Calculated properties

When In4SSe2Te (Pm, monoclinic) is calculated with DFT-LDA, the hole conductivity effective mass (directional harmonic mean) is 0.119 m0. We ran SevenNet-l3i5 (machine-learned potential) on Mg3Te7Zn4 (R3m, rhombohedral) and found that its cell volume per atom is 31.7 Å³/atom. We ran r²SCAN on CaNaP (P-62m, hexagonal) and found that its hole conductivity effective mass (directional harmonic mean) is 0.532 m0. We ran GGA-PBEsol on Mg3NCl2I (Pm) and found that its formation energy per atom is -1.26 eV/atom. When Au2PdZn2 (R-3m, rhombohedral) (-0.5% biaxial strain in the (0001) plane) is calculated with GGA-PBEsol, the lowest optical-branch frequency at the BZ center (negative for an imaginary mode) is 98.36 1/cm. When CaSe3Sn2 (I4/mmm, tetragonal) is calculated with GGA-PBEsol, the lattice constant a is 4.191 Å, the lattice constant c is 17.88 Å, the crystal density is 5.439 g/cm^3, the average nearest-neighbor distance is 2.952 Å and the mean Se–neighbor distance (6 nearest neighbors) is 2.969 Å. We ran GGA-PBEsol on MgS3SeZn3 (Amm2, orthorhombic) and found that its static εr is 8.8. When Ag2CdSiS4 (Pmn21) is calculated with r²SCAN, the formation energy per atom is -0.60 eV/atom. We ran rSCAN on SnTeTi (P4/nmm, tetragonal) and found that its density of states N(E) averaged over approximately EF ± 0.2 eV is 0.377 states/eV per atom. We ran r2SCAN+SOC on SnTe (Pnma) (at 3 GPa) and found that its density of states N(E) averaged over approximately EF ± 0.2 eV is 0.044 states/eV per atom. When As2Bi2HgZn (Pm, monoclinic) is calculated with PET-OMat-S (machine-learned potential), the formation energy per atom is 0.10 eV/atom. When CaCrMnP2 (I-4m2, tetragonal) is calculated with HSE (remark: doubtful: it relaxed to a cell whose proportions differ from the given one's by over 8%), the lowest optical-branch frequency at the BZ center (negative for an imaginary mode) is 130.3 1/cm. We ran GGA-PBEsol on BaFeO6Ru (P312, trigonal) (remark: doubtful; without LO-TO splitting) and found that its highest phonon wavenumber at q = 0 (without LO–TO splitting) is 658 1/cm. We ran MACE-MPA-0 (machine-learned potential) on AgC2Pd (P63/mmc, hexagonal) (remark: doubtful: it relaxed to a cell whose proportions differ from the given one's by over 8%; without LO-TO splitting) and found that its highest phonon wavenumber at q = 0 (without LO–TO splitting) is 522 1/cm. We ran HISS on CuNZr2 (R-3m, rhombohedral) and found that its density of states N(E) averaged over approximately EF ± 0.2 eV is 0.305 states/eV per atom and its avg. Fermi velocity vF is 5.447 10⁵ m/s. We ran GGA-PBEsol on BeCdMg2Te4 (Cm, monoclinic) and found that its electron effective mass m* is 0.15 m0.